SnLu₂Cl₂ (space group No. 164), freestanding sheet, layer count 1
functional: optB88-vdW
formation energy: -1.52 eV/atom